DFT results

When the reaction GaCH3(g) + H* → GaH(CH3)* (insertion in a surface bond) at a surface Si atom on H:Si(110) surface (1.25 nm² cell) is calculated with RPBE//r2SCAN+rVV10 (remark: not checked against measurements), the reactant Ead (negative for exothermic adsorption) is 0.15 eV and the reaction energy ΔEr with respect to the isolated reactants is -0.56 eV. We ran rev-vdW-DF2//r2SCAN+rVV10 on the etch step (*O)3Si(OH) + HCl(g) → (*O)3SiCl + H2O(g) (HCl replacing OH) on OH-covered SiO2 (101) surface (α-cristobalite model) with 4.9 (Si-O)3Si-OH groups per nm² (1.63 nm² cell) (remark: not checked against measurements) and found that its binding energy of the reactant on the surface before reaction (negative if bound) is -0.40 eV, its reaction energy from the separated reactants to the separated products is 0.29 eV, its reaction energy from the separated reactants to the separated products, at the best site found is 0.19 eV, its reaction energy before product desorption, relative to the separated reactants is -0.04 eV and its energy change on desorption of the gaseous product is 0.33 eV.